Calculated properties

CoNi3Si8 (space group Pm-3m), Al(Si), dopant: Al, 12.5% by LDA (remark: doubtful) => density of electronic states g(E) within roughly 0.4 eV on either side of the Fermi level 0.220 states/eV per atom
Ba2FeNbO6 (space group P4/mmm) by r2SCAN (remark: not the ground state) => density of electronic states g(E) within roughly 0.4 eV on either side of the Fermi level 0.136 states/eV per atom, spin polarization around the Fermi energy -51.89 %, maximum local spin moment 3.824 μB
Mo3Ir (space group P42/mmc), W(Mo) (site 2 of 2), (001)-oriented, in-plane biaxial strain of -1.2%, 1 of 24 sites doped by r2SCAN (remark: doubtful: the cells may differ in a second way, such as a distortion that only some of them made, so their differences needn't come from the stated change) => density of electronic states g(E) within roughly 0.4 eV on either side of the Fermi level 0.987 states/eV per atom
NiCu2Au (space group P2/m), Li(Au), dopant: Li, 12.5% by PBE => density of electronic states g(E) within roughly 0.4 eV on either side of the Fermi level 0.585 states/eV per atom
rutile CrO2, neutral V(Cr), supercell size: 24 atoms by PBEsol => density of electronic states g(E) within roughly 0.4 eV on either side of the Fermi level 0.379 states/eV per atom, spin polarization around the Fermi energy 77.49 %, net μ_spin per cell 9.999 μB, maximum local spin moment 1.453 μB
SnPbSi4C5Ge (space group Cm) by r2SCAN => density of electronic states g(E) within roughly 0.4 eV on either side of the Fermi level 0.123 states/eV per atom
SrAu5 (space group P6/mmm), Cs(Sr), dopant: Cs, 16.7% by TPSS => density of electronic states g(E) within roughly 0.4 eV on either side of the Fermi level 0.334 states/eV per atom
Pt6Ta2Si (space group P-6) by PBE => density of electronic states g(E) within roughly 0.4 eV on either side of the Fermi level 0.560 states/eV per atom